Calculated properties

formula & symmetry & system & method & remark & result \\
\hline
trigonal SmBi₈ (10-16) surface & P-3m1, #164 & - & r2SCAN+rVV10 & - & surface energy 0.37 J/m² \\
trigonal TlCoTe₂ (0001) surface & P-3m1, #164 & - & DFT-r2SCAN & - & work function 3.16 eV \\
cubic ThRu₃C (110) surface & Pm-3m, #221 & - & r2SCAN+rVV10 & - & surface energy 2.61 J/m² \\
orthorhombic RbSnGe₂As₃ & Pnma, #62 & temperature: 300, bands: hse06, carriers: holes, doping: 19 & strained cells' stresses (r2SCAN) & - & longitudinal modulus, as AMSET was given it 34 GPa \\
hexagonal MnB₄ & P6₃/mmc, #194 & - & DFT-r2SCAN & - & energy of formation -0.13 eV per atom \\
cubic PdGeTe (100) surface & P2₁3, #198 & - & r2SCAN+rVV10 & - & surface energy 0.78 J/m² \\
tetragonal Ba₂Pd (001) surface & I4₁/amd, #141 & - & DFT-PBEsol & - & surface energy 0.42 J/m² \\
triclinic (CO₂)(BF₃)₂ & P-1, #2 & - & DFT-HSE06 & - & calculated least direct gap 9.48 eV \\
MgAl2TiO6 & R3 & temperature: 300 & r2SCAN+U & - & lattice thermal conductivity along c at 300 K by the Boltzmann equation in r2SCAN+U 15.40 W/(m K) \\
TlRaO3 & Pm-3m & - & r2SCAN, quasi-harmonic to first order & - & mean linear thermal expansion at 300 K by r2SCAN 18.8 10⁻⁶/K; mean Grüneisen parameter at 300 K by r2SCAN 2.42; thermal pressure coefficient at 300 K by r2SCAN 5.58 MPa/K \\
CsPrMgS3 & Cmcm & - & r2SCAN+rVV10 & 4f moments left out & net moment 0.00 μB per atom \\
trigonal Ba₃Rh (0001) surface & P-31m, #162 & - & r2SCAN+rVV10 & - & surface energy 0.25 J/m² \\